an interstitial O2 molecule in amorphous In-Ga-Zn oxide (In:Ga:Zn = 1:1:2), at a site beside a void where it rests at charge 0 as a triplet O2 molecule, with O bonded to no metal, and O bonded to no metal by r²SCAN (remark: a learned potential made the glass; not checked against measurements, and a related check on crystals missed; one site in one model) -> (−/0) acceptor level below the conduction band 0.34 eV
fluorine–gallium neutral-atom pair in isolation, lowest electronic state found, relative to the separate atoms by scalar-relativistic r²SCAN (remark: not checked against measurements) -> interatomic potential at 0.15 Å 9412.9 eV, interatomic potential at 0.2 Å 5362.5 eV, interatomic potential at 0.25 Å 3397.4 eV, interatomic potential at 0.3 Å 2279.3 eV, interatomic potential at 0.35 Å 1534.3 eV, interatomic potential at 0.4 Å 1057.6 eV